η2-AlCu (space group C2/m), Pd substituting for Al (next to 5 Al and 6 Cu), 1 in 15 by HSE06 -> substitution energy -0.78 eV
SrCa2Ga2 (space group P4/mbm, No. 127), K incorporated on the Sr sublattice (KSr), 1 of 6 replaced by WC (remark: doubtful: it includes the strain energy of another functional's geometry) -> substitution energy 0.80 eV
Zr3Ti3Sn2Si (space group P-62m), Mn substituting for Zr, 1 in 9 by r2SCAN -> substitution energy 1.76 eV
ordered Hf0.25Zr0.75C (space group R-3m, No. 166), P incorporated on the C sublattice (PC) (next to 6 Zr), 1 of 16 replaced by r2SCAN+SOC (remark: doubtful: it includes the strain energy of another functional's geometry) -> substitution energy 0.18 eV
Hf2TaS4Se2 (space group P-1, No. 2), Sb incorporated on the Se sublattice (SbSe), 1 of 8 replaced by HSE06+D3(BJ) -> substitution energy 2.53 eV
MgBeSi2P4 (space group I-4, No. 82), Sn incorporated on the Si sublattice (SnSi) (site 2 of 2), 1 of 10 replaced by r2SCAN -> substitution energy 0.46 eV
gallium selenide (space group P-6m2, No. 187), Mg incorporated on the Se sublattice (MgSe) (site 2 of 2), 1 of 16 replaced by PBEsol (remark: doubtful: it includes the strain energy of another functional's geometry) -> substitution energy 2.39 eV
ordered Hf0.5Zr0.5As0.5P0.5 (space group P-6m2, No. 187), Cl incorporated on the P sublattice (ClP), 1 of 8 replaced by HSE06 -> substitution energy 2.48 eV
SrCaGe (space group P31m, No. 157), Na incorporated on the Sr sublattice (NaSr), 1 of 9 replaced by SevenNet-l3i5 (machine-learned potential) -> substitution energy 0.83 eV
lithium aluminate (space group I41/amd, No. 141), Zn incorporated on the Al sublattice (ZnAl), 1 of 10 replaced by HSE06 -> substitution energy 6.82 eV
MgIr2In (space group Fm-3m, No. 225), Cd incorporated on the Mg sublattice (CdMg), 1 of 8 replaced by PBEsol -> substitution energy 1.19 eV
ZrSnPt3Se10 (space group P3m1, No. 156), As incorporated on the Se sublattice (AsSe) (site 7 of 10), 1 of 30 replaced by r2SCAN+rVV10 -> substitution energy 0.51 eV